Calculated properties

With r2SCAN meta-GGA, we obtain for BaRh2Al9 (space group P6/mmm) a states at the Fermi level of 0.13 per eV per atom.
Calculations on Sr3CaAl8 (space group P3m1, no. 156) with r2SCAN meta-GGA yield a width of hyperbolic range of 0.00 eV and a mean interband ε2 from 800 to 2500 nm of 42.